DFT results

## gas-phase dissociative electron attachment e⁻ + Zr(NHtBu)(OMe)3 → Zr(NHtBu)(OMe)2⁻ + OCH3
ωB97M-V//ωB97X-D3(BJ) results
remark: not checked against measurements
thermochemical threshold at 0 K: 4.63 eV